compound	space group	system	theory	remark	result
anatase TiO2 with 2 Sr for Ti and 2 O vacancies in 8 formula units	-	lowest arrangement found, stress-free, space group P-1	r²SCAN+rVV10	not checked against measurements; the anatase cell is probably only metastable; the anatase cell is partly reconstructed	proportion of the valence band edge derived from oxygen states 0.90; proportion of the valence band edge derived from titanium states 0.06; proportion of the conduction band edge derived from titanium states 0.97
TiSi₂	No. 70	Sb-for-Ti substitution (Sb(Ti)), lattice parameters ordered a < b < c	r²SCAN	-	ΔV_rel, 192-site supercell 13.8 Å^3; nearest defect atom–Si distance 2.74 Å; QTAIM charge of the Sb defect atom -0.05 e
bixbyite In₂O₃	-	native O interstitial (Oᵢ), total magnetization (μB): 1 for q = +1, 0 for q = 0	DD-r²SCAN	the host also self-traps holes; from an extrapolated curve; such barriers missed their lab check, and real ones can be far lower	classical activation energy for hole capture at charge 0, from the CC diagram 0.02 eV
tetragonal PbZr₀.₅Ti₀.₅O₃(001) film (space group P4mm) between two short-circuited VO₂-terminated SrVO₃(001) electrodes	-	17 cation planes thick, ending in PbO, ordered alloy, cubic perovskite SrVO3 strained to fit the film, abrupt single-domain model, planes counted from the interface that the polarization points away from	r²SCAN+rVV10	not checked against measurements	out-of-plane polar cation–anion displacement δ_z in cation plane 13 0.42 Å; out-of-plane polar cation–anion displacement δ_z in cation plane 14 0.32 Å; out-of-plane polar cation–anion displacement δ_z in cation plane 15 0.42 Å; out-of-plane polar cation–anion displacement δ_z in cation plane 16 0.31 Å; out-of-plane polar cation–anion displacement δ_z in cation plane 17 0.40 Å
metathesis reaction CuCl + Zn(C₂H₅)₂ → Cu(C₂H₅) + Zn(C₂H₅)Cl in the gas phase	-	-	r²SCAN-D4//ωB97X-D3(BJ)	not checked against measurements	ΔH_r(T = 298 K) -38.6 kJ/mol
beta-Si₃N₄	-	C-C pair (C(Si)–C(Si)), charge -1, spin 1/2, about C1 symmetry, nucleus: C with 3 N at 1.29 to 1.47 Å, part of the defect, 3.67 Å from the atom with the most spin	PBEsol on HSE06 geometries	this charge is never the stable one	A_iso(¹³C) 3.80 MHz; ¹³C anisotropic hyperfine parameter b (A∥ = a + 2b) 4.50 MHz; spin-up minus spin-down electron count in the atom's Voronoi cell 0.036 electrons
the gas-phase dissociation AlCl2(NEt2)⁻ → AlCl(NEt2)⁻ + Cl	-	-	ωB97M-V//ωB97X-D3(BJ)	not checked against measurements	dissociation energy at 0 K 3.93 eV
a-GaZnO (Ga:Zn = 5:1)	-	O atom (bonded to 3 Ga; 3.07 Å from the defect) at interstitial H (charge -1; as H on metal; nearest metals Ga at 1.5 Å, Ga at 2.0 Å, Ga at 3.2 Å, Zn at 3.3 Å and Ga at 3.6 Å)	r²SCAN	not checked against measurements; a learned potential made the glass; usually not the lowest form at this charge; includes a lasting rearrangement of the glass; without the cell's charged background, about 0.2 eV higher per unit of positive charge; with the core hole its sign may differ	initial-state ΔBE(O 1s) vs. the O mean in the defect-free film -0.24 eV; change in the atom's initial-state O 1s binding energy on introducing the defect 0.06 eV
solid Ru(C5H7O3)3 (C5H7O3 has SMILES COC(=O)C=C(C)[O-])	-	molecular solid, P-1, 2 f.u. per primitive cell, assumed isostructural with the aluminum analogue	r²SCAN+rVV10//rev-vdW-DF2	the same calculation in rev-vdW-DF2 missed its lab check on differences between like compounds	energy of sublimation in the static-lattice approximation 153.0 kJ/mol; subl. enthalpy (298 K, ΔE_static − 2RT approximation) 148.1 kJ/mol
the reaction Ta(NH2)Br3* → Ta(NH)Br3* + H* on N-terminated ε-TaN(10-11)	-	-	harmonic transition-state theory on optB88-vdW//rev-vdW-DF2	the same calculation in rev-vdW-DF2 missed its lab check on barriers	log10 of the forward rate coefficient in s⁻¹ at 200 °C 3.0; log10 of the forward rate coefficient in s⁻¹ at 300 °C 4.8; log10 of the forward rate coefficient in s⁻¹ at 400 °C 6.0; 300 °C reverse rate constant per site at unit coverages, log10(k/s⁻¹) -4.2
AlCl₃ on clean anatase TiO₂(001)	-	0.78 intact molecules per nm²	RPBE-D3//r²SCAN+rVV10	not checked against measurements; partly dissociated, with a bond stretched by over 18%; the real surface's reconstruction is left out; a bond of the surface opens	binding energy relative to ½ Al₂Cl₆ (negative = more stable than ½ Al₂Cl₆) -3.13 eV
gas-phase dissociative electron attachment e⁻ + AlMe2(PH3) → AlMe2⁻ + PH3	-	-	r²SCAN-D4//ωB97X-D3(BJ)	not checked against measurements	E_th (thermochemical, 0 K) -0.20 eV
oxygen vacancy with 2 incorporated hydrogen atoms near the interface of amorphous Al₂O₃ on amorphous InGaZn₄O₇	-	depth in a-Al₂O₃ = 1.9 Å, relative to interface 1	HSE	one site in one model	spin-only total magnetic moment of the supercell, charge state +2 0.00 Bohr magnetons
1T-TiSe₂	No. 164	r²SCAN geometry	r²SCAN + spin-orbit coupling + Boltzmann transport with a constant relaxation time	the same calculation in r2SCAN missed its lab check on Hall coefficients for a constant mean free path; without dispersion, so weakly bound layers or chains may lie too far apart; it has a gap, or nearly one, in some functional, so may be no metal; the lattice has imaginary phonons at 295 K in one or more functionals; the mean Hall coefficient's sign depends on the scattering that is assumed; so anisotropic that a polycrystal's value can lie far from the mean	ordinary Hall coefficient R_0 at 295 K in a weak field parallel to a (negative for electron-like carriers) -32.5 ×10⁻¹⁰ m³/C; 295 K low-field ordinary Hall coefficient (B along c, electrons negative, holes positive) 108 ×10⁻¹⁰ m³/C; ordinary R_H at 295 K (low-field limit, directional average, negative if electron-like) 14.5 ×10⁻¹⁰ m³/C
[Cr(HPO₄)(H₂O)₅]+ in water	-	octahedral, quartet, ligand bound by 1 phosphoryl O, protonated at phosphoryl O; ligand, in any protonation state: phosphate	B3LYP-D4/C-PCM with no outer waters	-	bond length from Cr to the ligand's phosphoryl O 1.901 Å; length of the shortest Cr–OH₂ bond 2.001 Å; longest Cr–OH2 bond length 2.039 Å
V_O + H near the interface of a-HfO₂ on a-In₂O₃	-	depth in a-In₂O₃ = 0.6 Å, relative to interface 1	TASK	one site in one model; the glass itself may hold the carrier; the passivant doesn't stay bonded at the defect; includes a wider rearrangement of the stack; the same calculation in HSE06 missed its lab check	(+3/+1) charge transition level above the a-In₂O₃ VBM 1.71 eV
the reaction Ru(PhEt)(chd)* → Ru(PhEt)* + chd* on Ru(0001)	-	PhEt: ethylbenzene, chd: 1,3-cyclohexadiene	RPBE//rev-vdW-DF2	this method puts whole depositions too far uphill	Δ_rE for separately adsorbed species -1.86 eV
gas-phase reaction AlH2(acac) → AlH(acac) + H	-	acac: acetylacetonate	r²SCAN+rVV10//PBE0-D3(BJ)	not checked against measurements	ΔH_r(T = 298 K) 333.0 kJ/mol
K single atom + V_Se(top) in free-standing 1T-HfSe₂ monolayer	-	-	rev-vdW-DF2 on r²SCAN+rVV10 geometries	the same calculation in r2SCAN+rVV10 missed its lab check; may not be converged	saddle-point energy for passing through, measured from the free-atom limit 2.29 eV; E_TS for penetration vs. adatom on the pristine sheet 4.79 eV
a-GaZnO (Ga:Zn = 1:2)	-	O vacancy (charge +1; the missing O was bonded to 1 Ga and 2 Zn; nearest metals Ga at 1.7 Å, Zn at 2.0 Å, Zn at 2.3 Å, Ga at 3.2 Å and Ga at 3.5 Å)	r²SCAN	not checked against measurements; a learned potential made the glass; this form is never the stable one in HSE06	standard deviation of the complete electron paramagnetic resonance line shape from hyperfine coupling to indium, gallium and hydrogen nuclei 71.7 mT; rms EPR linewidth ΔB_rms (whole pattern, In, Ga and H hyperfine structure, top-contributing nucleus left out) 0.9 mT; normalized participation ratio of the spin density (~160-atom cell) 0.047
ZrN	No. 225	free-standing (100) slab, 0.69 nm thick,, 3-layer slab	r²SCAN	not checked against measurements	E − E_bulk per atom at 0 K 0.338 eV per atom; effective surface energy γ_eff at 0 K (excess energy per nominal area) 1.55 J/m^2
perovskite phase of BaTiO₃	-	orthorhombic Amm2 film, (001) epitaxy, isotropic in-plane strain +1%, pseudocubic b ≥ a	GGA-PBEsol	not checked against measurements; the cell is polar, so this may be a frozen ferroelectric's response	polarization P from ionic displacements and formal charges 24.4 μC cm⁻²
zinc blende Al0.67Sc0.33N with Ca on 8.33% of the cation sites and O on 8.33% of the anion sites	-	stress-free, one quasi-random Al28Sc16Ca4N44O4 cell	r²SCAN+rVV10	-	effective coordination number of aluminum 4.0; mean Al bond length 1.913 Å; effective coordination number of scandium 4.0; mean Sc bond length 2.073 Å; effective coordination number of calcium 4.0; mean Ca bond length 2.242 Å
hafnium substituting for a single nickel atom 3.8 Å beneath the nickel-terminated (100) surface of delta-Ni₂Si	-	shortest axis b, longest axis c	rev-vdW-DF2	a whole plane shifted sideways, so it may depend on the slab's size	z(Hf) − z(top atoms of clean surface) -3.39 Å; shift of Hf from its lattice site 0.38 Å; minimum Hf–Si interatomic distance 2.57 Å; minimum Hf–Ni interatomic distance 2.60 Å; QTAIM charge of Hf 1.35 e; maximum atomic displacement d_max in the host 0.63 Å
borophosphosilicate glass (BPSG) with 3 B and 2 P atoms per 14 Si atoms (Si₂₈B₆P₄O₇₅ cell)	-	reaction P-O + H2 → P-H + H-O of one molecule with one P-O bond, one reaction site chosen for a low transition state: 1.56 Å bond, attacked P 4-fold coordinated by O, leaving O linked to 1 P and 1 Si at 152° from the bond	r²SCAN+rVV10	the glass is a bond-switching model; other bonds change too; the highest of 3 saddles; the H passes by way of another atom; rough, as the saddle's unstable mode wasn't resolved; a higher saddle may lie on the way	ZPE of the transition state minus that of the free gas and the empty glass 0.19 eV
GaN(000-1) with adsorbed H	-	reaction GaCH3(g) + H* → GaH(CH3)* (insertion in a surface bond) at a surface N atom, 3/4 ML H, 1.05 nm² supercell	ωB97M-V//r²SCAN+rVV10	not checked against measurements	ΔE‡ (from the adsorbed state) 1.40 eV; energy of the transition state above the separated reactants 0.16 eV; reverse barrier height E_b,rev 1.53 eV
initially bare W(110), after adsorbing 7.1 O per nm²	-	removal of one surface atom as WO2(g), 0.85 nm² cell	rev-vdW-DF2//r²SCAN+rVV10	not checked against measurements; an upper bound	minimum removal energy over the sites sampled, any ligands coming from the surface 9.99 eV
nitrogen vacancy (V_N) in the vicinity of the Al₂O₃/GaN(0001) interface	-	d = 1.5 Å into GaN, interface 1: Ga-polar GaN(0001)/Al₂O₃	TASK	one site in one model; one charge is only metastable; the same calculation in HSE06 missed its lab check	defect transition level (-1/-2) above E_V of GaN 3.80 eV; defect transition level (-1/-3) above E_V of GaN 3.80 eV; defect transition level (-2/-3) above E_V of GaN 3.79 eV
first transition state in the aqueous cleavage of the Si-N bond of Si(OH)3-NH2 (a cluster model of silicon nitride) by acid hydrolysis with H3O⁺	-	1 further explicit water, etchant at 1 mol/L, associative path; at this point: Si-O forms	B3LYP-D4/C-PCM	-	d(Si–N) for the bond to the leaving group 1.863 Å; unsigned wavenumber of the imaginary mode 91 cm-1; forming Si–O bond distance 2.319 Å; angle between the forming bond and the leaving-group bond 177 deg
H-passivated Si(100)-(2×1), each dimer atom bonded to one H	-	reaction Si-H* + Zr(NMe2)4 → Si-Zr(NMe2)3* + HNMe2 (ligand exchange on a hydrogen-ended surface), 1.18 nm² simulation cell	r²SCAN+rVV10	not checked against measurements	reactant adsorption energy (negative if bound) -0.67 eV; ΔE_rxn from the separated reactants to the separated products -0.23 eV; pre-desorption reaction energy, from separated reactants to adsorbed products -0.75 eV; ΔE_des of the gaseous product 0.52 eV
gas-phase dissociative electron attachment e⁻ + WOF4(OMe2) → WOF3(OMe2)⁻ (as loosely held pieces) + F	-	-	B2GP-PLYP-D3(BJ)//ωB97X-D3(BJ)	not checked against measurements; a ground state's spin is unsure	E_th (thermochemical, 0 K) 3.72 eV
Co at the Σ9 (111)/(-1-15)[1-10] asymmetric tilt grain boundary in fcc Cu	-	1.0 solute atoms per nm²	r²SCAN	this method missed its lab check; a lower structure may exist; the solute's site lies off the boundary plane	E_seg at the most stable site (reference: most stable site in bulk Cu, negative = bound) -0.01 eV